First-principles data

compound, symmetry, functional, ⟨d⟩ from the Hg site to its 6 NNs [Å]
ordered Mg₀.₅Hg₀.₅S₅, "C2/m, No. 12", PBE+D3(BJ), 2.822